PBEsol gives the (100) face of Cd₂MgSe₃ (space group C2/m) (11.8 Å slab) a CBM depth below vacuum of 4.41 eV.
TASK predicts that the (110) surface of NaTaN2 (space group I-42d) (3.8 Å film) has a CBM depth below vacuum of 1.28 eV.
HSE03 gives the (0001) face of Lu₂O₃ (space group R3̄c) (9.8 Å slab) a CBM depth below vacuum of 1.12 eV. When Lu2O3 (Ia-3) is measured, the electron affinity is 2 eV.
LDA gives the (010) face of AsNa₂Tl (space group P2₁/m) (9.1 Å slab) a CBM depth below vacuum of 2.95 eV.
HSE12s predicts that a (001) thin film of Cr₂O₆Te (thickness ≈ 9 Å) has a CBM depth below vacuum of 5.57 eV.
r2SCAN predicts that the (100) surface of AuInTe2 (space group P21) (6.8 Å film) has a CBM depth below vacuum of 4.35 eV.
LDA gives the (001) face of Sc₂Te₃ (space group Fddd) (18.2 Å slab) a CBM depth below vacuum of 4.82 eV.
r2SCAN+D3(BJ) gives the (100) face of As₂GaIn₄Sb₃ (space group I4̄m2) (4.4 Å slab) a CBM depth below vacuum of 4.24 eV.
vdW-DF2 gives a sheet of HgPtCl6 (space group C2/m) (1 layer) a CBM depth below vacuum of 5.56 eV.
HSE06 predicts that a (101̄0) thin film of Ba₂MnSe₆Ti (thickness ≈ 12 Å) (remark: not the ground state; doubtful) has a CBM depth below vacuum of 4.08 eV.
r2SCAN gives the (110) face of ordered In₀.₅Ga₀.₅Sb (space group I4̄2d) (8.9 Å slab) a CBM depth below vacuum of 3.89 eV.
r2SCAN predicts that the (010) face of Ba₂Bi₂O₂Te₃ (space group C2/m) (8.7 Å slab) has a CBM depth below vacuum of 3.05 eV.
r2SCAN predicts that the (110) face of BaPdS₂ (space group Cmcm) (17.0 Å slab) has a CBM depth below vacuum of 2.92 eV.
HSE06+D3 gives a 2D form of Hf₃S₂Se₃Te (space group Cm) (2 layers thick) a CBM depth below vacuum of 4.78 eV.
PBEsol gives the (010) face of Ba₂FN₂ (space group C2/c) (8.2 Å slab) a CBM depth below vacuum of 1.23 eV.
rVV10 predicts that a 2D form of Ga₆S₂SeTe₃ (space group Cm) (2 layers thick) (remark: doubtful) has a CBM depth below vacuum of 4.08 eV.